compound; space group; case; functional; result
orthorhombic RhCu3; Cmme; lattice fixed to that of CoCu3; DFT-PBEsol; "average nearest-neighbor distance 2.397 Å; ⟨d_NN⟩ (Rh site, 14-fold coordination) 2.673 Å"
epsilon-TiH2; I4/mmm; +1.6% biaxial strain in the (001) plane, other dimensions held; DFT-r2SCAN; "average nearest-neighbor distance 1.932 Å; shortest Ti–X distance (X in the first shell) 1.932 Å; maximum distance from Ti to its first-shell neighbors 1.932 Å"
orthorhombic TaRuSi; Ima2; (001) biaxial strain, ε_∥ = +2%, ε_⊥ = 0; DFT-r2SCAN; "average nearest-neighbor distance 2.541 Å; shortest Ta–X distance (X in the first shell) 2.593 Å; maximum distance from Ta to its first-shell neighbors 2.931 Å"
orthorhombic Pb2Si; Imm2; +1.5% strain along the [100] axis, no transverse cell relaxation; DFT-r2SCAN; "average nearest-neighbor distance 2.749 Å; shortest Pb–X distance (X in the first shell) 2.697 Å; maximum distance from Pb to its first-shell neighbors 3.006 Å"